DFT results

Calculations on TiS2 (P63mc) (+1.6% biaxial strain in the (0001) plane) with HSE12 yield a calculated minimum direct energy gap of 1.507 eV.

Calculations on AlInV2O8 (C2/m, #12) with r2SCAN meta-GGA yield a maximum zone-centre vibrational frequency of the computational cell of 984.1 1/cm and an InVO4–AlVO4 mixing energy (Cmcm endmembers as reference) of -4.434 meV/atom.

Calculations on GaSb3Se3Te3 (Pm, #6) (on the lattice of InSb3Se3Te3) with rVV10 yield a lowest optical phonon frequency at Γ (imaginary shown as negative) of 33.62 1/cm.

Calculations on SnZr3STe7 (P3m1, #156) with r²SCAN+rVV10 yield a formation enthalpy of -0.92 eV per atom.

With DFT (PBEsol), we obtain for CsPbO6I (P312, #149) a bulk elastic modulus of 43 GPa.

Calculations on Ge2Sb2O (Cmc21, #36) with DFT-LDA (remark: doubtful: it relaxed to a cell whose proportions differ from the given one's by over 8%) yield an average volume per atom of 22.8 Å3/atom.

With vdW-DF2, we obtain for In3AlP3Sb (R3m) an elastic stiffness c44 of 22.11 GPa, a VRH Poisson's ratio of 0.272, an empirical Vickers hardness estimate of 3.569 GPa, a polycrystalline longitudinal sound velocity of 4.261 km/s, a S-wave velocity of the polycrystalline material of 2.386 km/s and a ΘD (elastic) of 256.5 K.

With MACE-MPA-0 (machine-learned potential), we obtain for LaPdGeC (P4/nmm) a lowest optical phonon frequency at Γ (imaginary shown as negative) of 61.04 1/cm.

Calculations on Ba2LaPt3Sn3 (R32, #155) with MS-PBEl yield a calculated band gap of 0.00 eV.

With HSE06 hybrid DFT, we obtain for GaAl3As3Bi (R3m, #160) a calculated band gap of 0.89 eV.

Calculations on Fe2Al3 (P-3m1, #164) with r2SCAN meta-GGA (remark: not the ground state) yield a formation enthalpy of -0.17 eV per atom.

With HSE06 hybrid DFT, we obtain for MgCd2AsClI2 (Pm) a lowest optical phonon frequency at Γ (imaginary shown as negative) of 27.59 1/cm.

Calculations on Pb5Si2C (P3m1, #156) with r2SCAN meta-GGA yield an average volume per atom of 27.9 Å3/atom.

Calculations on Sc2SbSe (R-3m, #166) with HSE06 hybrid DFT yield an average volume per atom of 22.6 Å3/atom.

With vdW-DF2, we obtain for Sr4GeSe5 (I4, #79) a formation enthalpy of -1.82 eV per atom.

Calculations on FeO4 (I-42m, #121) (at 6 GPa) with HSE06+D3 (remark: doubtful: two programs disagree under rVV10) yield a calculated band gap of 1.28 eV.